Q: What does r2SCAN with HSE06 band edges give for Mg on In's site in In6TeO12 (R-3)?
A: The unpaired electron count at charge +2 is 1, the unpaired electron count at charge +1 is 0.00, the unpaired electron count at charge 0 is 1 and the unpaired electron count at charge -1 is 0.00.

Q: What does r2SCAN with HSE06 band edges give for Li on Pd's site in Li2PdO2 (Immm) (remark: further charges may be stable)?
A: The unpaired electron count at charge 0 is 1 and the unpaired electron count at charge -1 is 0.00.

Q: What does r2SCAN with HSE06 band edges give for zinc on the aluminum site in gahnite (zinc aluminate) (remark: further charges may be stable)?
A: The unpaired electron count at charge 0 is 1 and the unpaired electron count at charge -1 is 0.00.

Q: What does r2SCAN with HSE06 band edges give for Ga on N's site in Ga7BN8 (Cm) (site 4b at 0.08 0.28 0.53) (remark: further charges may be stable)?
A: The unpaired electron count at charge +4 is 0.00, the unpaired electron count at charge +3 is 1, the unpaired electron count at charge +2 is 0.00, the unpaired electron count at charge +1 is 1, the unpaired electron count at charge 0 is 0.00 and the unpaired electron count at charge -1 is 1.

Q: What does r2SCAN with HSE06 band edges give for arsenic on the lithium site in rhombohedral lithium hexafluoroarsenate (R-3) (remark: further charges may be stable)?
A: The unpaired electron count at charge +2 is 0.00, the unpaired electron count at charge 0 is 0.00, the unpaired electron count at charge -1 is 1 and the unpaired electron count at charge -2 is 0.00.

Q: What does r2SCAN+rVV10 with HSE06 band edges give for lithium replacing magnesium in trigonal Na14Mg2Te9 (P-3) (remark: further charges may be stable)?
A: The unpaired electron count at charge 0 is 1 and the unpaired electron count at charge -1 is 0.00.

Task: estimate the r2SCAN with HSE06 band edges result for aluminum replacing germanium in triclinic CaZrGeO5 (P-1).
Answer: unpaired electron count at charge +2 1, unpaired electron count at charge +1 0.00, unpaired electron count at charge 0 1 and unpaired electron count at charge -1 0.00

Q: What does r2SCAN with HSE06 band edges give for sulfur replacing nitrogen in triclinic Sr5Mo2N7 (P-1) (site 2i at 0.47 0.35 0.42) (remark: further charges may be stable)?
A: The unpaired electron count at charge +1 is 0.00 and the unpaired electron count at charge 0 is 1.

Task: estimate the r2SCAN with HSE06 band edges result for fluorine replacing oxygen in rhombohedral Li2TaNbO6 (R3) (site 9b at 0.05 0.34 0.78) (remark: further charges may be stable).
Answer: unpaired electron count at charge +1 0.00 and unpaired electron count at charge 0 1

Q: What does r2SCAN+rVV10 with HSE06 band edges give for arsenic replacing selenium in rhombohedral NaDySe2 (R-3m) (remark: further charges may be stable)?
A: The unpaired electron count at charge 0 is 1 and the unpaired electron count at charge -1 is 0.00.

Q: What does r2SCAN with HSE06 band edges give for Mo on Zn's site in ZnMo2O7 (P21)?
A: The unpaired electron count at charge +4 is 0.00, the unpaired electron count at charge +3 is 1, the unpaired electron count at charge +2 is 2, the unpaired electron count at charge +1 is 3, the unpaired electron count at charge 0 is 2 and the unpaired electron count at charge -1 is 1.

Q: What does r2SCAN+rVV10 with HSE06 band edges give for cerium replacing indium in orthorhombic InAsSe3 (Cmc21) (remark: further charges may be stable)?
A: The unpaired electron count at charge +1 is 0.00 and the unpaired electron count at charge 0 is 1.